Simulation summary

Crystal	Symmetry	System	Functional	Remark	Result
monoclinic CHf4N2	#15	-	r2SCAN	-	theoretical density 13.20 g/cm³; energy relative to competing phases 22 meV/atom; cohesive energy 7.61 eV per atom; density of states at the Fermi level 0.38 per eV per atom
monoclinic In5P3Te3	#8	-	r2SCAN+rVV10	-	formation energy per atom -0.4 eV per atom
trigonal Pt2ZnIn2 intermetallic	#164	(0001) face	RPBE	on (0001), next to In and Pt	dissociative adsorption barrier of gas-phase H2 (RPBE) 0.74 eV; transition-state energy ETS for dissociative adsorption of H2 with the RPBE functional 0.74 eV; RPBE dissociative adsorption energy of H2 (adjacent fragments) 0.19 eV
ε-Cu3Sn	#59	O_i center	r2SCAN	-	binding energy Eb of one inserted O atom 0.88 eV; ΔV on adding one O atom 14.0 Å3; ΔM_tot of the cell on adding one O atom 0.00 Bohr magnetons
(012) triclinic C14I3InO14Re4 surface	#2	-	r2SCAN+rVV10	perhaps lowered by a distortion	γ_surf 0.1 J m-2
rhombohedral As7F48In8Sc	#148	-	r2SCAN	-	magnetic moment per atom 0.0 μB/atom
Y2Bi2O7	P21	neutral O vacancy	r2SCAN	-	vacancy-induced change in total magnetic moment 0.00 Bohr magnetons
Hf3SnO8	P1	-	r2SCAN	-	formation energy per atom -3.3 eV per atom
orthorhombic Ba4Ti3O10 (barium titanium oxide)	#42	-	HSE06	-	theoretical band gap 4.0 eV
rhombohedral V7Mo intermetallic	#166	(11-20) face	r2SCAN	-	γ_surf 2.5 J m-2
tetragonal Sr3Al2O6 (tristrontium aluminate)	#139	-	r2SCAN	-	ion-clamped dielectric constant (r²SCAN) 3.41
monoclinic BiSbTe4Tl2	#10	-	r2SCAN+rVV10, with faces that a learned potential relaxed and DFT didn't	-	5 nm particle formation energy from slabs optimized with a machine learning potential rather than DFT -0.197 eV per atom
tetragonal Zr4AlSi (zirconium aluminum silicide)	#97	(110) face	RPBE	-	RPBE molecular adsorption energy of N2 -3.04 eV
(100) Cu2Sb-type manganese aluminum germanide surface	-	-	r2SCAN	-	γ_surf 1.3 J m-2
tetragonal ordered Mg0.75Cd0.25Te	#115	-	r2SCAN	-	ion-clamped dielectric constant (r²SCAN) 5.47
orthorhombic AsF3O4S	#19	-	HSE06+D3	-	V/N 13 Å³ per atom
orthorhombic GdCoGa2 intermetallic	#65	(001) face	r2SCAN	-	γ_surf 1.4 J m-2
tetragonal Hf2NbSi2 (hafnium niobium silicide)	#127	(310) face	r2SCAN	-	γ_surf 2.5 J m-2
cubic F32Ge7Zr	#217	-	optB86b-vdW	-	V/N 16 Å³ per atom
Th2Zr3Si4	P21/c	(100) surface	RPBE	-	NH adsorption energy (RPBE) -0.92 eV; NH2 adsorption energy (RPBE) -0.93 eV; difference in adsorption energies ΔΔE_ads(NH − NH2) at the RPBE level 0.01 eV
tetragonal GaGeO6Sb	#102	-	HSE06	-	theoretical Eg (direct) 3.35 eV; theoretical Eg^SOC 3.36 eV; theoretical density 6.51 g/cm³; energy relative to competing phases -2 meV/atom
low clinoenstatite magnesium metasilicate	-	Li_i center	the study of a defect (r2SCAN, against HSE06's band edges, with one trapped carrier's self-interaction removed)	-	energy of formation of the defect with the Fermi energy at the gap centre, in the growth limit that favours it 0.25 eV; interstitial E_f at EF = Eg/2 (elemental chemical potential) -1.11 eV
monoclinic Mg6AgIn3 intermetallic	#11	-	r2SCAN	-	V/N 22 Å³ per atom
Y15Au16In	Fm-3m	no spin	r2SCAN	-	V/N 23 Å³ per atom